With r2SCAN+rVV10, we obtain for the band of the Si-C stretch of CH3 bonded to Si (mixed with the rock of CH3 bonded to Si; 2 modes per cell) at the reacting site after the step O-H* + O-SiMe2(NMe2)* → (O)2SiMe2* + HNMe2 (earlier: SiMe2(NMe2)2 binds at O-H and loses NMe2 as HNMe2) on amorphous InGaZnO4 with 6.9 OH per nm² (1.2 nm² cell) (remark: one small patch, and a learned potential made the glass; the product may have lower forms) a mean internuclear distance r of the bonds taking part in the stretch of 1.869 Å, a Cartesian force constant of the bonded pair projected onto the bond axis of 14.4 eV/Å² and a relative weight of the specified vibration in the band of 62 %. With r2SCAN+rVV10, we obtain for a single W adatom on Al(111) with Ta in a quarter of its top layer (remark: not checked against measurements; the adatom is metastable, as it's lower once it enters or rearranges the surface; the added element's arrangement is assumed) a lowest-barrier direction's hop activation energy of 0.900 eV and a barrier for replacement of a surface-layer atom by the adatom (exchange process) of 1.041 eV.